{"compound": "zinc blende GaAs", "system": "Sn(As) center", "method": "HSE", "remark": "a charge may not be stable; not checked against measurements", "emission width at 300 K (electron capture at charge 0) [eV]": 0.28}
{"compound": "ordered Mg0.75Cd0.25Te", "space_group": "#215", "system": "Ta(i) center, ordered alloy", "method": "DD-RSH-CAM", "remark": "a lower state may be missing; this method missed its lab check on levels", "emission width at 300 K (hole capture at charge +1) [eV]": 0.35}